Simulation summary

Al₃AsBi₂ (P3m1, #156) / DFT-LDA / lowest optical-branch frequency at the BZ center (negative for an imaginary mode): 34.05 cm⁻¹
Na₃ClI₂ (P-3m1, #164), (0001)-plane biaxial strain: +3% / DFT (PBE) / lowest optical-branch frequency at the BZ center (negative for an imaginary mode): 42.62 cm⁻¹ / ⟨ε∞⟩: 3.064